formula & case & theory & Cl-Al distance at the transition state (a bond that the reaction forms) [Å] & H-F distance at the transition state (a bond that the reaction forms) [Å] & H-Cl distance at the transition state (a bond that the reaction breaks) [Å] & F-Al distance at the transition state (a bond that the reaction breaks) [Å] & lower bound on the transition state's imaginary frequency [cm-1] \\
\hline
α-AlF3(11-20) & ligand transfer F* + HCl → Cl* + HF, which hands Cl to a top Al atom (originally bonded to 5 F), 1.39 nm² cell & r2SCAN+rVV10 & 2.42 & 1.35 & 1.44 & 1.74 & 324 \\